Simulation summary

formula & space group & case & method & remark & result \\
\hline
ordered Hf0.75Zr0.25Se2 & - & 2D sheet & DFT-PBEsol & - & hole conductivity effective mass (directional harmonic mean) 0.171 m₀ \\
Li2BaMgAsPO8 & P3 & - & DFT-PBEsol & doubtful & hole conductivity effective mass (directional harmonic mean) 3.304 m₀ \\
WSTe & P-3m1 & sheet, 2 layers & PBE+D3(BJ) & - & hole conductivity effective mass (directional harmonic mean) 0.467 m₀ \\
RbBS3 & P21/c & - & DFT-PBEsol & - & hole conductivity effective mass (directional harmonic mean) 1.428 m₀ \\
Bi1 O6 Pb2 S6 Sb3 & #1 & - & DFT (r2SCAN) & - & hole conductivity effective mass (directional harmonic mean) 1.470 m₀ \\
ordered HfS1.5Se0.5 & #8 & - & DFT (LDA) & - & hole conductivity effective mass (directional harmonic mean) 0.283 m₀ \\
Mg3Cd5S8 & Pm & - & DFT (LDA) & - & hole conductivity effective mass (directional harmonic mean) 0.451 m₀ \\
Pb2HfZrO6 & P4/mmm & - & DFT-PBEsol & doubtful & hole conductivity effective mass (directional harmonic mean) 0.462 m₀ \\
Ga1 In1 O6 Sc2 & #146 & - & DFT-PBE & doubtful & hole conductivity effective mass (directional harmonic mean) 1.524 m₀ \\
Mo1 S1 Se1 & #186 & 2D sheet, 1 layer thick & DFT (LDA) & doubtful & hole conductivity effective mass (directional harmonic mean) 0.681 m₀ \\
B1 Cs4 Ga3 Se12 & #1 & - & DFT-PBE & - & hole conductivity effective mass (directional harmonic mean) 1.932 m₀; ΔH_mix relative to CsBSe3 (P21/c) and CsGaSe3 (P21/c) 3.287 meV atom⁻¹ \\
Ge2 Hf3 O16 Si2 Sn1 & #1 & - & DFT-PBE & doubtful & hole conductivity effective mass (directional harmonic mean) 2.886 m₀ \\